Calculated properties

* Mo/1H-WS<sub>2</sub> free-standing monolayer with one S2 double vacancy, both S atoms of a column removed (one Mo atom), adsorption configuration, supercell of 79 atoms excluding the adatom: HSE06+rVV10 on r2SCAN+rVV10 geometries ε<sub>HOMO</sub> relative to E<sub>vac</sub> on the atom's side -5.64 eV, E<sub>LUMO</sub> vs. vacuum level on the side with the atom -3.90 eV
* 1T-ZrS<sub>2</sub> monolayer, free-standing, with one top-side S point vacancy and one Ni atom, landing site when arriving from above, periodic 47-atom sheet: r2SCAN+rVV10 ε<sub>HOMO</sub> relative to E<sub>vac</sub> on the atom's side -5.60 eV, E<sub>LUMO</sub> vs. vacuum level on the side with the atom -5.12 eV